First-principles data

| Compound | Case | Functional | Remark | Result |
|---|---|---|---|---|
| (2×1)-reconstructed Si(100) surface with one H per dimer atom, of which 6.8 per nm² are then replaced with Cl | recoil ejection of SiCl from the surface, kick along the outward normal to the group SiCl as a whole, which has 3 Si-Si bonds to the surface and whose Si lies 1.94 Å below the highest atom, 1.18 nm² cell at 0 K | HSE06 on r²SCAN geometries | the same calculation in r2SCAN missed its lab check on differences between elements' cohesive energies | energy to remove a neutral SiCl fragment to infinity without any relaxation 6.27 eV |
| surface obtained by adding 3.5 H atoms per nm² to bare W(110) | recoil ejection of H from the surface, kick along the outward normal to the H atom, which has 3 H-W bonds to the surface and is outermost, 0.85 nm² cell at 0 K | r2SCAN | this method missed its lab check on differences between elements' cohesive energies | frozen-geometry removal energy E_rem of neutral H 3.23 eV |
| single-layer WSe2 | recoil ejection of Se from the surface, kick along the outward normal to the Se atom, which has 3 Se-W bonds to the surface and is outermost, 1.51 nm² cell at 0 K | RPBE on r²SCAN geometries | not checked against measurements | frozen-geometry removal energy E_rem of neutral Se 5.01 eV |
| amorphous HfO2 with 6.7 OH per nm² | recoil ejection of OH from the surface, kick along the outward normal to the group OH as a whole, which has 1 O-Hf bond to the surface and whose O lies 0.54 Å below the highest atom, 1.19 nm² cell at 0 K | RPBE on r²SCAN geometries | not checked against measurements; a learned potential made the glass | energy to remove a neutral OH fragment to infinity without any relaxation 5.51 eV |
| initially bare TiN(100), then modified (N replaced by 2 O: 5.6 per nm²) | recoil ejection of O from the surface, kick along the outward normal to the O atom, which has 2 O-Ti bonds to the surface and lies 0.02 Å below the highest atom, 0.71 nm² cell at 0 K | RPBE on r²SCAN geometries | not checked against measurements | frozen-geometry removal energy E_rem of neutral O 7.77 eV |
| α-quartz SiO2(0001) with 9.7 geminal silanols per nm² | recoil ejection of O from the surface, kick along the outward normal to the O atom, which has 2 O-Si bonds to the surface and lies 1.51 Å below the highest atom, 1.44 nm² cell at 0 K | RPBE on r²SCAN geometries | not checked against measurements | frozen-geometry removal energy E_rem of neutral O 8.79 eV |
| Si0.5Ge0.5(100)-(2×1), with one H on each dimer atom, then modified (H replaced by F: 6.5 per nm²) | recoil ejection of SiF3 from the surface, kick along the outward normal to the group SiF3 as a whole, which has 1 Si-Ge bond to the surface and whose Si lies 0.98 Å below the highest atom, 1.22 nm² cell at 0 K | PBEsol on r²SCAN geometries | not checked against measurements | energy to remove a neutral SiF3 fragment to infinity without any relaxation 2.85 eV |
| β-Si3N4(0001) with 6.0 F and 6.0 NH per nm² | recoil ejection of NH from the surface, kick 50° from the outward normal at a random open azimuth to the group NH as a whole, which has 2 N-Si bonds to the surface and whose N lies 1.32 Å below the highest atom, 1.50 nm² cell at 0 K | r2SCAN | not checked against measurements | energy to remove a neutral NH fragment to infinity without any relaxation 7.62 eV |